[DFT-HSE06] TaW4Mo (P-3m1): density of states within about 0.2 eV of the Fermi energy = 0.312 states/eV per atom
[PET-OMat-S (machine-learned potential)] Mn2AuGe (P4/mmm): elastic constant C44 = 52.82 GPa, νH = 0.295, polycrystalline longitudinal elastic wave velocity vl = 3.391 km/s, vt (polycrystal) = 1.827 km/s, Debye temperature from elastic constants = 246.6 K
[DFT-r2SCAN] ScBiO3 (Cc): lowest ω_opt(Γ) (< 0 if imaginary) = 49.18 cm⁻¹
[EDIP (force field)] 27R-SiC, under biaxial strain of -0.8% in the (0001) plane: ΔE vs. the undeformed cell = 2.145 meV atom⁻¹, ⟨σ∥⟩ (tension positive) = -4.176 GPa
[DFT-r2SCAN] ordered CsAgCdTe1.5Se0.5 (C2): low-frequency dielectric constant = 13
[TPSS] Y3PdCd2 (P4/mmm) (remark: doubtful: it includes the strain energy of another functional's geometry): ΔHf = -0.5 eV/atom
[DFT (LDA)] TiGeO4 (I-4m2): volume per atom = 11 A^3/atom
[HISS+SOC] ordered Ga0.25Al0.75As0.5Sb0.5 (P3m1): electron band mass = 0.10 m₀
[DFT-HSE06] fergusonite LuNbO4 (C2/c) (remark: doubtful: it includes the strain energy of another functional's geometry): ΔHf = -3.3 eV/atom
[DFT-HSE06] Lu3Zn2Ga (P4/mmm): calculated E_gap = 0.0 eV
[DFT-PBEsol] YSc2InN4 (Cmmm), under biaxial strain of +1% in the (001) plane: lowest ω_opt(Γ) (< 0 if imaginary) = 106.9 cm⁻¹
[SevenNet-0+D3(BJ) (machine-learned potential)] SrMgSb (I4/mmm), at a pressure of 4 GPa (remark: without LO-TO splitting): maximum zone-center phonon frequency (no LO-TO splitting) = 209 cm⁻¹